Computed values

## Si(100)-(2×1):H surface (one H per dimer atom) after substitution of F for H at 5.1 sites/nm², recoil ejection of SiF from the surface, single trajectory, recoil energy 8.61 eV, whole SiF group kicked along the outward surface normal, 3 Si–Si bonds to the surface, group's Si atom 1.52 Å below the topmost atom, 1.18 nm² cell, 0 K
r2SCAN molecular dynamics results
m(SiF) within the atomic spheres at t = 8.8 fs: 0.00 μ_B
m(SiF) within the atomic spheres at t = 19.3 fs: 0.00 μ_B
m(SiF) within the atomic spheres at t = 29.8 fs: 0.17 μ_B
m(SiF) within the atomic spheres at t = 44.8 fs: 0.00 μ_B
m(SiF) within the atomic spheres at t = 61.3 fs: 0.00 μ_B
m(SiF) within the atomic spheres at t = 79.3 fs: 0.00 μ_B